{"compound": "cubic SrTiO3 (Pm-3m) with Cl on 1.23% of the O sites (6.2×10²⁰ cm⁻³)", "system": "periodic array of neutral dopants, at the undoped r2SCAN lattice, no spin-orbit coupling", "method": "r2SCAN meta-GGA", "remark": "not checked against measurements; forms that distort the whole host were lower", "host-core-aligned shift of the valence band maximum (VBM) with doping [eV]": -0.035, "band-unfolding weight of the VBM state [%]": 97, "VBM weight on Cl [%]": 0.4, "shift of the conduction band minimum on doping, referenced to the host atomic cores [eV]": 0.028, "conduction-band-edge spectral weight after doping [%]": 97, "percentage contribution of chlorine to the conduction band minimum (CBM) [%]": 0.2}
{"compound": "Au solute atom at the Σ3 (112) symmetric tilt grain boundary about [1-10] in fcc Cu", "system": "one impurity atom per 0.63 nm²", "method": "RPBE", "remark": "the same calculation in r2SCAN missed its lab check", "min E_seg vs. substitutional solute in bulk Cu (E_seg < 0: segregation favored) [eV]": -0.18}
{"compound": "single Cu adatom on Al(111) with 0.25 ML Ga substituted into the top layer", "method": "transition-state theory on r2SCAN+rVV10", "remark": "not checked against measurements; the adatom is metastable, as it's lower once it enters or rearranges the surface; the added element's arrangement is assumed; only a scale, as the barrier is under 3 kT", "hopping rate per path in the easiest direction at 250 °C [s⁻¹]": 2.8e+11, "hopping rate per path in the easiest direction at 400 °C [s⁻¹]": 4.7e+11}
{"compound": "reaction of Hf(CH3O)I3 with CH3OH to form Hf(CH3O)2I2 and HI in the gas phase", "method": "CCSD(T)//ωB97X-D3(BJ)", "remark": "the same calculation in ωB97M-V missed its lab check on transition metals' reaction enthalpies", "Δ_rH(298 K) [kJ mol⁻¹]": -7.7}
{"compound": "trigonal Ni2Al3", "space_group": "#164", "system": "Bi diffusion via vacancies, substituting for Al, as a complex with a vacant Al site", "method": "r2SCAN meta-GGA", "remark": "in the lowest pair an atom of Ni has filled the Al vacancy and left its own site empty", "QTAIM charge of Bi in the ground-state configuration [e]": -0.17, "Bi magnetic moment in the lowest-energy configuration [μB]": 0, "defect relaxation volume in the ground state [Å^3]": 1.2, "nearest bismuth-nickel separation in the lowest-energy state [angstrom]": 2.60, "nearest bismuth-aluminum separation in the lowest-energy state [angstrom]": 2.87}
{"compound": "gaseous BMe3(SMe2)", "system": "name: (dimethyl sulfide)trimethylboron", "method": "binary-encounter-Bethe (BEB) theory on Hartree-Fock orbitals with an ωB97M-V threshold", "remark": "not checked against measurements", "electron-impact total ionization cross section (TICS) at 70 eV [Å²]": 20.4, "electron-impact total ionization cross section (TICS) at 100 eV [Å²]": 19.7, "electron-impact total ionization cross section (TICS) at 200 eV [Å²]": 15.3, "electron-impact total ionization cross section (TICS) at 500 eV [Å²]": 8.84, "electron-impact total ionization cross section (TICS) at 1000 eV [Å²]": 5.32}
{"compound": "a bilayer of SnSSe (Se-Sn-S from the bottom) on HfSe2 in AbC BcA stacking", "system": "sites lettered from the bottom, anions in capitals, strained to a common lattice", "method": "DFT-LDA", "remark": "not checked against measurements", "total energy referenced to the AbC AbC stacking order [meV per unit cell]": 23.61, "interlayer distance between facing atomic planes [angstrom]": 2.987, "ΔV (top vacuum − bottom vacuum) [mV]": -416.3, "rigid-layer shear mode frequency [cm⁻¹]": 11.8, "interlayer breathing frequency ω_LB in the rigid-layer model [cm⁻¹]": 30.0}
{"compound": "hafnium zirconate", "space_group": "#7", "system": "F_O–Y_Zr pair, polar orthorhombic phase, Hf and Zr in alternate (001) planes, charge -1, spin 1/2, on the O site with 1 Hf and 2 Zr at a mean 2.11 Å, about C1 symmetry, nucleus: F with 1 Zr at 2.19 Å, 1 Hf at 2.21 Å and 1 Y at 2.34 Å, part of the defect, 2.19 Å from the atom with the most spin", "method": "DD-PBE0 on HSE06 geometries", "remark": "this charge is never the stable one", "isotropic ¹⁹F hyperfine coupling constant [MHz]": -4.26, "¹⁹F axial hyperfine parameter (A∥ − a_iso)/2 [MHz]": 9.43, "Voronoi atomic spin population ρ [electrons]": 0.019}
{"compound": "amorphous In-Ga-Zn oxide (In:Ga:Zn = 10:1:1)", "system": "O atom (bonded to 3 In and 1 Zn; 3.69 Å from the defect) at an O vacancy with one H 3.6 Å away (charge -1; as H on metal; the missing O was bonded to 3 In and 1 Zn; the metals nearest to the vacant site are In at 1.7 Å, In at 2.0 Å, In at 2.3 Å, In at 3.5 Å and In at 3.9 Å)", "method": "HSE06 on r2SCAN geometries", "remark": "such values missed their lab check; a learned potential made the glass; it may ionize in a larger cell; metals trap two of the electrons, and in HSE06 such forms are almost never as stable as charge +1", "C_Q(¹⁷O) [MHz]": 1.47}
{"compound": "the reactant complex of the gas-phase ligand exchange Sn(C2H5)Cl3 + Zn(C2H5)2 → Sn(C2H5)2Cl2 + Zn(C2H5)Cl", "system": "singlet", "method": "ωB97X-D3(BJ)", "entropy with respect to the infinitely separated reactants (298 K, 1 bar) [J/(mol K)]": -187.3, "overall charge on the first reactant's atoms by Hirshfeld (stockholder) partitioning [e]": 0.11}
{"compound": "SnS-type SnSiSe2 monolayer, SiSe side up and SnSe side down", "system": "2×2 supercell search minimum, cell fixed to the polar form, space group P1", "method": "r2SCAN+rVV10", "remark": "not checked against measurements; the gap closes away from the polar form, so it's sensitive to the k-mesh; only roughly relaxed, and may have returned to the polar or another known form", "total-energy difference E − E(polar) [meV per 4-atom cell]": -150.00}
{"compound": "CH3CH2I* → C2H5* + I* on EtCp-precovered Ru(0001) (1.9 EtCp/nm²)", "system": "A = 1.59 nm²", "method": "RPBE//rev-vdW-DF2", "remark": "further bonds break past the saddle", "activation energy from the adsorbed reactant [eV]": 0.14, "E_a,rev (from separately adsorbed products) [eV]": 0.69}